First-principles data

With HISS, we obtain for MnSiO<sub>3</sub> (R-3) (-0.8% biaxial strain parallel to (0001)) a calculated smallest direct gap of 6.822 eV, a maximum local spin moment of 4.338 μ_B, an E<sub>strained</sub> − E<sub>unstrained</sub> of 2.011 meV atom⁻¹ and a mean in-plane stress σ<sub>∥</sub> (positive = tensile) of -4.340 GPa. Calculations on ordered In<sub>0.25</sub>Al<sub>0.75</sub>Se (P6<sub>3</sub>mc) (at p = 3 GPa) with DD-r2SCANH yield a calculated smallest direct gap of 2.956 eV.